Computed values

HfO2: polar orthorhombic HfO2 with 1 Si, 1 Y and 1 H added, and 2 Hf removed, structure 9c29ad / PBEsol / E − E_start -0.58 eV
MoS2: monolayer MoS2 with 2 Ni and 1 Re added, and 1 Mo and 1 S removed, structure ce42f0 / PBEsol / E − E_start 0.04 eV
SiO2: α-quartz with 2 C, 1 O and 2 H added, structure a7edff / DFT-r2SCAN / E − E_start -0.29 eV
Cu: the Cu(111) surface with 3 O added, structure b8fe1c / DFT-r2SCAN / E − E_start -3.44 eV
Si: silicon with 1 P added and 3 Si removed, in charge state +1, structure 12452d / PBEsol / E − E_start -0.46 eV
MgO: MgO with 1 C, 2 O, 1 Ti and 1 H added, and 1 Mg removed, in charge state +1, structure 486d25 / PBEsol / E − E_start -10.27 eV
C: diamond with 1 Si added and 2 C removed, structure 1d1e71 / PBEsol / E − E_start -0.55 eV
Ge: germanium with 1 B and 1 N added, and 3 Ge removed, in charge state −1, structure d27bec / PBEsol / E − E_start -0.34 eV
SiC: 4H-SiC with 1 B, 2 C and 1 N added, and 1 Si removed, in charge state +1, structure 82ad40 / DFT-r2SCAN / E − E_start -3.73 eV
In2O3: In2O3 with 1 F and 2 H added, structure a66fb0 / DFT-r2SCAN / E − E_start -0.75 eV
Al2O3: α-Al2O3 with 1 Hf and 1 Mg added, and 3 Al removed, in charge state −1, structure ce3e67 / DFT-r2SCAN / E − E_start -0.37 eV
WS2: monolayer WS2 with 3 S removed, structure 5819f9 / PBEsol / E − E_start 0.15 eV